Simulation summary

crystal	space group	theory	remark	formation energy [eV per atom]
ordered W0.4Mo0.6Se2	Cm, No. 8	r2SCAN+D3(BJ)	-	-0.70
Co4CuPt5	P4/mmm, No. 123	DFT-PBEsol	-	-0.09
Be2SSe4Zn3	I-4m2, No. 119	DFT-r2SCAN	-	-0.89
ordered Mg0.25Cd0.75HfBi	Amm2, No. 38	PET-OMat-S (machine-learned potential)	-	-0.11
GeRhSc	Pnma, No. 62	DFT-HSE06	doubtful: it includes the strain energy of another functional's geometry	-1.19
AsRuSe	P2_1/c, No. 14	DFT-r2SCAN	-	-0.49
Sc8RuCu2	C2/m	optB86b-vdW	doubtful: it includes the strain energy of another functional's geometry	-0.25
Ag3Al2GaS6	P31m, No. 157	DFT-HSE06	-	-0.70